Calculated properties

compound & system & method & remark & result \\
\hline
antipolar orthorhombic (Pbca) HfO2 with N on 1.56% of the anion sites and F on 1.56% of the anion sites & Hf$_{32}$O$_{62}$NF periodic cell, no epitaxial constraint, relaxed lattice & r2SCAN+rVV10 & - & ECN of Hf 6.8; mean bond length at Hf sites 2.135 Å; ECN of O 3.5; mean bond length at O sites 2.132 Å; ECN of N 4.0; mean bond length at N sites 2.101 Å \\
amorphous indium gallium zinc oxide with an atomic ratio of In:Ga:Zn = 3:2:1 & In atom (bonded to 6 O; 3.42 Å from the defect) at interstitial H (charge +1; as a hydroxyl; nearest metals Ga at 2.4 Å, In at 2.5 Å, In at 2.8 Å, In at 2.9 Å and In at 3.0 Å) & r²SCAN & such values missed their lab check, which had only other elements; a learned potential made the glass & indium-115 quadrupolar coupling C_Q 186 MHz; EFG asymmetry parameter η 0.79 \\